Compound & Space group & System & Theory & Remark & Result \\
\hline
Sr$_{6}$Pt$_{2}$Au intermetallic & #162 & - & HSE06 & - & electronic DOS in a window of about ±0.2 eV centered on the Fermi energy 0.424 states/eV per atom \\
AgIn intermetallic & #221 & - & PBEsol & - & electronic DOS in a window of about ±0.2 eV centered on the Fermi energy 0.392 states/eV per atom; average electron speed at the Fermi level 11.75 10⁵ m/s; energy difference ΔE with respect to the P4mm phase 21.58 meV/atom \\
yttrium aluminum sulfide (Y$_{4}$AlS$_{3}$) & #139 & in the Y$_{4}$InS$_{3}$ lattice & vdW-DF3-opt1 & - & electronic DOS in a window of about ±0.2 eV centered on the Fermi energy 0.297 states/eV per atom \\
CrFe$_{5}$Tl$_{2}$ intermetallic & #139 & - & LDA & - & electronic DOS in a window of about ±0.2 eV centered on the Fermi energy 1.018 states/eV per atom; spin polarisation of the electronic states near the Fermi level -2.82 %; maximum local spin moment 2.258 μ_B \\
Nb$_{6}$Si$_{2}$BC & #12 & in the Zr$_{6}$Si$_{2}$BC lattice & TM & - & electronic DOS in a window of about ±0.2 eV centered on the Fermi energy 0.548 states/eV per atom \\
manganese iridium oxide (MnIrO$_{4}$) & #10 & +2% (100) biaxial strain, out-of-plane dimension fixed & mBEEF & doubtful & electronic DOS in a window of about ±0.2 eV centered on the Fermi energy 0.350 states/eV per atom; spin polarisation of the electronic states near the Fermi level 63.83 %; maximum local spin moment 3.086 μ_B \\
Cr$_{6}$PdGa intermetallic & #200 & - & PBEsol & - & electronic DOS in a window of about ±0.2 eV centered on the Fermi energy 0.846 states/eV per atom \\
Hf$_{3}$NbCN$_{2}$ & #44 & - & rSCAN & - & electronic DOS in a window of about ±0.2 eV centered on the Fermi energy 0.408 states/eV per atom \\
Nb$_{4}$Li$_{3}$ intermetallic & #191 & - & r2SCAN+rVV10 & - & electronic DOS in a window of about ±0.2 eV centered on the Fermi energy 0.996 states/eV per atom \\
Co$_{2}$NiAl intermetallic & #225 & uniaxial strain ε = +1.6% along [111] & SCAN & - & electronic DOS in a window of about ±0.2 eV centered on the Fermi energy 0.362 states/eV per atom; average electron speed at the Fermi level 4.633 10⁵ m/s; spin polarisation of the electronic states near the Fermi level 8.76 %; maximum local spin moment 1.252 μ_B; energy difference ΔE with respect to the unstrained lattice 3.192 meV/atom; σ$_{uniaxial}$ (tensile > 0) 6.561 GPa \\
GeBi2Se2Te2 & R-3m & - & BLYP & - & electronic DOS in a window of about ±0.2 eV centered on the Fermi energy 0.418 states/eV per atom \\
silver germanide (Ag$_{7}$Ge) & #225 & - & N12-SX & - & electronic DOS in a window of about ±0.2 eV centered on the Fermi energy 0.310 states/eV per atom \\